Calculated properties

formula & space group & case & functional & V/N [A^3/atom] \\
\hline
Sc2Co3Ga & R-3m & at 10 GPa & HSE03 & 13.1 \\
Pd-Ni-Ga-Al compound PdNiGaAl & P4mm, tetragonal & - & r²SCAN & 13.1 \\
Sc-Nb-Mo-Ga compound ScNbMoGa & P4mm, tetragonal & +0.5% biaxial strain parallel to (110) & r2SCAN-L & 17.7 \\
SnGe3S2Se6 & Pm & - & r2SCAN+D3(BJ) & 23.0 \\
Sr2AuSb & P4/mmm & - & GAM & 33.0 \\
ditantalum silicide & I4/mcm, tetragonal & +1.2% [100] uniaxial strain & OFR2 & 15.9 \\
Ti-Ta-Cr compound TiTaCr4 & F-43m, cubic & -1% biaxial strain parallel to (110) & r2SCAN+rVV10 & 13.2 \\
Al5P2As3 & I-4m2, tetragonal & - & r2SCAN+D3(BJ) & 21.6 \\